HZO (space group Pc), W–Ga defect pair (W<sub>Hf</sub>–Ga<sub>Hf</sub>), defect with net charge +1 in the polar orthorhombic polymorph, (001) planes occupied alternately by hafnium and zirconium
functional: r2SCAN
remark: such values missed their lab check, which had only other elements
defect-induced change in the 3d binding energy of one zirconium atom 4.5 Å from the center of the defect (initial-state model, relative to the perfect crystal): 0.00 eV
defect-induced change in the 3d binding energy of one zirconium atom 5.0 Å from the center of the defect (initial-state model, relative to the perfect crystal): 0.34 eV